TiSi (Cmmm, no. 65), (100) surface, 14.5 Å thin film by DFT-PBE → surface energy γ 1.59 J m-2
Ca2Ge (Pnma), (010) surface, 9.6 Å film by DFT (LDA) → ionization potential (IP) 2.36 eV
ZrSeTe (P-3m1), As substituting for Se, 1 in 8 by DFT (LDA) (remark: doubtful: it includes the strain energy of another functional's geometry) → substitutional energy 1.55 eV
Ni4WTi (C2/m, no. 12) by revPBE → DOS within ~0.2 eV of E_F 0.607 states/eV per atom
MoSeTe (P-6m2), neutral Mo-on-Se antisite, 24-atom cell by DFT (LDA) → largest single-site spin moment (m_max) 1.254 μB
GeAsSe (Pnna), sheet, 1 layer by DFT (LDA) → ionization potential (IP) 5.86 eV
In2GeCl3I3 (R3m, no. 160) by PET-OMat-S (machine-learned potential) → ΔE_f -0.69 eV per atom
Heusler MnCo2Si (Fm-3m, no. 225), (110) surface, 5.9 Å thin film by DFT-PBEsol → magnetic moment per atom 1.05 μB per atom